DFT results

formula; case; functional; remark; ΔE_diss(0 K) [eV]
the gas-phase dissociation Ru(PhEt)(dmbd) → Ru(PhEt) + dmbd; PhEt: ethylbenzene, dmbd: 2,3-dimethylbutadiene; r2SCAN-D4//ωB97X-D3(BJ); not checked against measurements; 3.79
the gas-phase dissociation Ru(CO)4(N2) → Ru(CO)3(N2) + CO; -; ωB97M-V//ωB97X-D3(BJ); not checked against measurements; 1.11